DFT results

Crystal & Symmetry & Case & Functional & Remark & Result \\
\hline
hexagonal Dy2O3 & - & (0001) facet & DFT (r2SCAN) & 4f levels left out & ionization potential 6.60 eV \\
Y3ZrO6 & R-3 & - & DFT (r2SCAN) & - & shear modulus 62 GPa; Young's modulus 163 GPa \\